1. SrMgAlTaO6 in F-43m: MACE-MPA-0 (machine-learned potential) highest zone-centre vibration of the computed cell 869.1 cm⁻¹
2. MgGe3O4, 2D sheet: DFT-r2SCAN highest zone-centre vibration of the computed cell 666.2 cm⁻¹
3. Y3InGa3AlN8 in C222: SevenNet-l3i5+D3(BJ) (machine-learned potential) highest zone-centre vibration of the computed cell 669.2 cm⁻¹
4. PbTiO3 in Amm2: DFT-PBE highest zone-centre vibration of the computed cell 775.8 cm⁻¹
5. Ga6Te3Se2S, 2D sheet: DFT-PBEsol highest zone-centre vibration of the computed cell 305.9 cm⁻¹
6. MoSeTe, 2D sheet: PET-MAD-S 1.6 (machine-learned potential) highest zone-centre vibration of the computed cell 313.8 cm⁻¹
7. Zn6P3Br2Cl in P31m: PBE+D3(BJ) highest zone-centre vibration of the computed cell 401.9 cm⁻¹, energy of mixing from Zn2PBr and Zn2PCl in the P3m1 structure -0.380 meV/atom
8. K2H4PN in Pm: DFT-PBE highest zone-centre vibration of the computed cell 3338 cm⁻¹
9. Sn4Si3GeO16 in Pmm2: rigid-ion Morse (force field) highest zone-centre vibration of the computed cell 983.7 cm⁻¹
10. Ag8S3O in F-43m: SevenNet-l3i5+D3(BJ) (machine-learned potential) highest zone-centre vibration of the computed cell 417.7 cm⁻¹
11. ZnGeTe3 in Pm: PET-OMAD-S (machine-learned potential) highest zone-centre vibration of the computed cell 185.5 cm⁻¹
12. Ca2TiSnO6 in R3: PBEsol+U highest zone-centre vibration of the computed cell 637.9 cm⁻¹, energy of mixing from CaTiO3 and CaSnO3 in the R-3 structure 23.21 meV/atom
13. SnPbS2 in P4/mmm: SevenNet-l3i5 (machine-learned potential) highest zone-centre vibration of the computed cell 118.6 cm⁻¹
14. Ge2TeS in Pm: DFT (LDA) highest zone-centre vibration of the computed cell 227.2 cm⁻¹, energy of mixing from GeTe and GeS in the R3m structure 66.83 meV/atom
15. Al4As2PSb in Pm: GFN1-xTB (tight binding) highest zone-centre vibration of the computed cell 413.2 cm⁻¹, energy of mixing from Al4As3Sb and Al4P3Sb in the Amm2 structure -10.76 meV/atom
16. 3C-SiC in F-43m: PET-OMat-S (machine-learned potential) highest zone-centre vibration of the computed cell 800.1 cm⁻¹, energy of mixing from Si and C in the Fd-3m structure -267.2 meV/atom